Simulation summary

We ran DFT-r2SCAN on potassium lanthanum sulfide (space group P6₃/mmc) and found that its formation energy per atom is -2.21 eV atom⁻¹.

We ran DFT (LDA) on sodium trichlorostannate (space group Cmc2₁) and found that its formation energy per atom is -1.43 eV atom⁻¹.

We ran DFT-r2SCAN on MnNbAl intermetallic (space group P6₃/mmc) and found that its formation energy per atom is -0.27 eV atom⁻¹.

When W₅Cu intermetallic (space group Cmmm) is calculated with DFT (LDA) (remark: doubtful: it includes the strain energy of another functional's geometry), the formation energy per atom is 0.32 eV atom⁻¹.

When Ba₄SbTe₂Cl (space group I4/mmm) is calculated with SevenNet-l3i5 (machine-learned potential), the formation energy per atom is -1.73 eV atom⁻¹.

When iridium nickel germanide (IrNiGe₄) (space group P4/mmm) is calculated with MS0, the formation energy per atom is -0.27 eV atom⁻¹.

We ran DFT-r2SCAN on In₆PN₄Sb (space group P3m1) and found that its formation energy per atom is 0.02 eV atom⁻¹.

When lithium cadmium thorium telluride (Li₂CdThTe₄) (space group P2/m) is calculated with DFT-r2SCAN, the formation energy per atom is -1.07 eV atom⁻¹.

When YZrPd₂ intermetallic (space group Amm2) is calculated with AM05 (remark: doubtful: it includes the strain energy of another functional's geometry), the formation energy per atom is -0.71 eV atom⁻¹.

We ran DFT-r2SCAN on Zr₄B₂TeSe (space group P6̄m2) and found that its formation energy per atom is -1.10 eV atom⁻¹.

We ran vdW-DF-cx on HfPtS₂Se₂ (space group C2/m) (remark: doubtful: it includes the strain energy of another functional's geometry) and found that its formation energy per atom is -0.91 eV atom⁻¹.

We ran HSE06+D3(BJ) on In2Ga2SeS2Te (space group Cm) and found that its formation energy per atom is -0.61 eV atom⁻¹.